Simulation summary

Task: estimate the PBE+U result for Li4TaFe3O8 in P2.
Answer: lattice constant a 5.207 Å, lattice constant b 6.171 Å, lattice constant c 5.207 Å and β of the conventional cell 108.9 °

When Sn (Fd-3m) is measured, the Debye temperature is 210 K (gray, calorimetric, low-temperature limit). When Sn (I41/amd) is measured, the longitudinal speed of sound is 3380 m/s (293 K) and the transverse speed of sound is 1609 m/s. When Sn (body-centred tetragonal, I41/amd) is measured, the Knoop hardness is 7 kgf/mm². When Sn (tetragonal, I41/amd) is measured, the Poisson's ratio is 0.33 (298 K).
Q: What does PBE give for α-elemental tin in Fd$\bar{3}$m, no. 227?
A: The Poisson's ratio (Hill average) is 0.262, the Vickers hardness (empirical estimate) is 3.061 GPa, the longitudinal speed of sound in a polycrystal is 3.424 km/s, the transverse speed of sound in a polycrystal is 1.946 km/s and the elastic Debye temperature is 193.6 K.

Task: estimate the MACE-MPA-0+D3(BJ) (machine-learned potential) result for ordered AlP$_{0.25}$As$_{0.75}$ in Pmm2, no. 25.
Answer: volume 22.1 Å³ per atom

Task: estimate the PBE result for Sr2RuSnO6 in I4/m (-1% biaxial strain in the (100) plane) (remark: not the ground state).
Answer: lattice constant c 8.113 Å, density 6.244 g/cm³, mean distance to the nearest neighbour 2.123 Å, shortest distance from Ru to its first shell of neighbours 1.968 Å, longest distance from Ru to its first shell of neighbours 2.038 Å and strain normal to the (100) plane 0.937 %

Q: What does PET-MAD-S 1.6 (machine-learned potential) give for Ta3WVC5 in Imm2?
A: The volume is 10.6 Å³ per atom.

Q: What does CHGNet 0.3.0 (machine-learned potential) give for AgAu in Pm, no. 6 (+1.5% shear strain between [010] and [001])?
A: The energy relative to the unstrained cell is 0.185 meV/atom and the shear stress is 0.208 GPa.

Task: estimate the PET-OMat-S (machine-learned potential) result for VHf$_{2}$N$_{3}$ in C2/m, no. 12.
Answer: volume 10.8 Å³ per atom

Task: estimate the r²SCAN+rVV10 result for CuH$_{4}$CoO$_{4}$ in P$\bar{1}$, no. 2.
Answer: largest spin moment on one atom 2.607 μB

Task: estimate the GFN1-xTB (tight binding) result for GeSi$_{5}$C$_{5}$Sn in P3m1, no. 156 (-1.2% biaxial strain in the (0001) plane).
Answer: density of states within about 0.4 eV of the Fermi level 0.245 states/eV per atom

Task: estimate the PBEsol result for WGeSi in Cm (+1.6% uniaxial strain along [001]).
Answer: density of states within about 0.4 eV of the Fermi level 0.207 states/eV per atom, energy relative to the unstrained cell 4.304 meV/atom and uniaxial stress, positive in tension 5.942 GPa

Task: estimate the GW (G₀W₀@PBE) result for ordered Na$_{0.75}$Li$_{0.25}$S in P$\bar{3}$m1, no. 164 (+2.4% biaxial strain in the (0001) plane).
Answer: computed smallest direct gap 3.055 eV

Q: What does PBEsol give for a sheet of SbI3 (+1.6% biaxial strain in its plane)?
A: The lowest optical phonon at the zone centre (negative if imaginary) is 25.33 cm⁻¹.